Computed values

r²SCAN predicts that SrPbO$_{2}$ (001) in #11 has a surface energy of 0.06 J/m2.
r²SCAN predicts that the (10-11) surface of Na5Pd2Tl5 in R-3m (remark: perhaps lowered by a distortion) has a surface energy of 0.44 J/m2.
r²SCAN predicts that TcCoSi$_{4}$ (112) in #140 (treated as non-magnetic) (remark: perhaps lowered by a distortion) has a surface energy of 1.31 J/m2.
PBEsol predicts that NP-LaPdSn (201) has a surface energy of 1.08 J/m2.
r²SCAN predicts that CuAl2-type diiron boride (112) has a surface energy of 2.63 J/m2.
r²SCAN gives L21 Co$_{2}$MnGe (110) a surface energy of 2.06 J/m2.
r²SCAN predicts that Li$_{2}$CdTiO$_{4}$ (101) in #121 has a surface energy of 1.04 J/m2.
r²SCAN gives CsCuSe$_{2}$ (101) in #14 a surface energy of 0.23 J/m2.
r²SCAN+rVV10 predicts that CdI2-type cobalt(II) iodide (10-12) has a surface energy of 0.28 J/m2.
r²SCAN predicts that SrNdCrO$_{4}$ (110) in #107 has a surface energy of 1.38 J/m2.
r²SCAN predicts that Mg$_{2}$NiNb$_{2}$O$_{8}$ (311) in #15 has a surface energy of 1.19 J/m2.
r²SCAN+rVV10 predicts that chalcopyrite copper aluminum ditelluride (101) has a surface energy of 0.56 J/m2.